Computed values

[r²SCAN] AuCl3Li2 [P2/c, no. 13]: r2SCAN-calculated ε_inf = 3.54